DFT results

## beta-N4Si3 (No. 176), C–vacancy complex (C(N)–V(N)), charge -1, spin 1/2, on the N site with 3 Si at a mean 1.73 Å and the N site with 3 Si at a mean 1.74 Å, about Cs symmetry, nucleus: N with 3 Si at 1.72 to 1.78 Å, 4.55 Å from the atom with the most spin
HSE06 results
isotropic part of the nitrogen-14 hyperfine tensor: 17.9 MHz
dipolar hyperfine coupling T of ¹⁴N (A∥ = A_iso + 2T): 2.52 MHz
¹⁴N NQCC: -2.31 MHz
quadrupole asymmetry parameter: 0.13
net unpaired spin inside the atomic Voronoi polyhedron: 0.051 electrons
l = 0 projected spin population in the atom's PAW sphere: 0.006 electrons